Simulation summary

Crystal  Space group  Case  Method  Remark  Result  measured
Ga4P2AsSb  Pm  neutral Ga-on-P antisite (site 1 of 2), 32-atom cell  mBEEF  -  calculated E<sub>LUMO</sub> − E<sub>HOMO</sub> 0.000 eV  -
GeTaO3  C2  -  r²SCAN  -  calculated bandgap energy 0.00 eV  -
D022 Al<sub>3</sub>V  -  vanadium-site Sc, 1-in-9 replacement  MS-PBEl  -  DOS near E<sub>F</sub> (about ±0.4 eV) 0.301 states/eV per atom  -
Ni<sub>2</sub>RhTa  Amm2, orthorhombic  neutral Ni vacancy (site 2 of 3), 32-atom host supercell  r²SCAN  -  DOS near E<sub>F</sub> (about ±0.4 eV) 0.459 states/eV per atom  -
Al<sub>2</sub>CuNi<sub>3</sub>Hf<sub>2</sub>  P3m1, trigonal  Ni-site Fe (next to 3 Al, 1 Cu, 4 Hf and 3 Ni), doped with 16.7% iron  vdW-DF2  -  DOS near E<sub>F</sub> (about ±0.4 eV) 0.672 states/eV per atom  -
PtTeSe<sub>4</sub>  P-1, triclinic  two-dimensional crystal, number of layers: 3  TM  doubtful  m<sub>e</sub>* 0.46 m₀  -
Ni<sub>3</sub>Mg  P-4m2, tetragonal  neutral Mg-on-Ni antisite defect (16-fold site), Mg-rich case, periodic cell with 24 atoms  HSE06  doubtful: it includes the strain energy of another functional's geometry  E<sub>f</sub> -1.37 eV  -
RuNb<sub>5</sub>  P4/mmm, tetragonal  -  HSE06  doubtful: it includes the strain energy of another functional's geometry  ΔH<sub>f</sub> -0.20 eV atom⁻¹  -
MnTlCs<sub>2</sub>Cl<sub>6</sub>  Fm-3m, cubic  neutral Cl vacancy, 40-atom host supercell  HSE12s  -  net μ<sub>spin</sub> per cell 17 μB; max. atomic spin moment m<sub>s</sub> 4.484 μB  -
Ru<sub>3</sub>Nb  P6<sub>3</sub>/mmc, hexagonal  (0001) facet, film thickness 6.5 Å  HSEsol  -  calculated bandgap energy 0.00 eV  bulk Ru3Nb (phase not stated): band gap = 0 eV (a metal, no gap)
USb2  P4/nmm  Si substituting for Sb (5-fold site), 1 in 16  TASK  -  DOS near E<sub>F</sub> (about ±0.4 eV) 1.132 states/eV per atom; spin polarization P close to the Fermi level 7.39 %; net μ<sub>spin</sub> per cell 0.398 μB; max. atomic spin moment m<sub>s</sub> 2.221 μB  -
Co<sub>2</sub>MoTi<sub>3</sub>Si<sub>2</sub>Ge  Pm, monoclinic  -  r²SCAN  doubtful: the cell and its end members may not have kept one structure  excess enthalpy over a mechanical mixture of Amm2 Ti<sub>3</sub>MoCo<sub>2</sub>Si<sub>3</sub> and Amm2 Ti<sub>3</sub>MoCo<sub>2</sub>Ge<sub>3</sub> -18.75 meV/atom  -
SnCoCuS<sub>4</sub>  Imma, orthorhombic  Co-site Fe, 1-in-4 replacement  r²SCAN+rVV10  doubtful: it includes the strain energy of another functional's geometry  substitutional energy 0.53 eV  -
Al<sub>2</sub>TaSr<sub>3</sub>O<sub>9</sub>  P-3m1, trigonal  Al-site Si, 1-in-6 replacement  r²SCAN  -  DOS near E<sub>F</sub> (about ±0.4 eV) 0.304 states/eV per atom  -
RhZn2Al6  P31m  -  PBEsol  -  DOS near E<sub>F</sub> (about ±0.4 eV) 0.359 states/eV per atom  -
Pt11Al5  P2/m  neutral Al vacancy (next to 2 Al and 10 Pt), 32-atom cell, Pt-rich  HSE06  doubtful: it includes the strain energy of another functional's geometry  E<sub>f</sub> 0.59 eV  -
Cd2Zn8Se3S5Te2  C2  -  r²SCAN  -  V/N 23.3 Å3/atom  -
MnCaCsCl<sub>6</sub>  C2, monoclinic  neutral Cl self-interstitial, 27-atom host supercell  r²SCAN+rVV10  -  net μ<sub>spin</sub> per cell 11 μB; max. atomic spin moment m<sub>s</sub> 3.744 μB  -
CuPdV<sub>3</sub>  I4mm, tetragonal  (110) facet, film thickness 6.4 Å  optPBE-vdW  -  E<sub>vac</sub> − E<sub>F</sub> 4.79 eV  -
Ag2In2Sn  P4/mbm  (101) surface, 6.1 Å film  HSE06  doubtful  DOS near E<sub>F</sub> (about ±0.2 eV) 0.304 states/eV per atom  -
U<sub>3</sub>O<sub>8</sub>  Cmmm, orthorhombic  (100) facet, film thickness 3.5 Å  r²SCAN  doubtful: the cell isn't fully relaxed  magnetic moment 0.18 μ_B/atom  -
Cd<sub>2</sub>MgS<sub>3</sub>  Cm, monoclinic  neutral S vacancy (site 2 of 6), 36-atom host supercell  optPBE-vdW  -  calculated largest eigenvalue gap in the neighborhood of the Fermi level 1.876 eV; calculated E<sub>LUMO</sub> − E<sub>HOMO</sub> 1.876 eV  -
Pt<sub>5</sub>Rh<sub>3</sub>  I4/mmm, tetragonal  neutral Rh vacancy (next to 10 Pt and 2 Rh), Rh-rich case, periodic cell with 32 atoms  r²SCAN  -  E<sub>f</sub> 0.81 eV  -
CsCl-type PdMn  -  Pd-site Pt, 1-in-16 replacement  WC  -  DOS near E<sub>F</sub> (about ±0.4 eV) 0.616 states/eV per atom; net μ<sub>spin</sub> per cell 0.000 μB; max. atomic spin moment m<sub>s</sub> 4.004 μB  -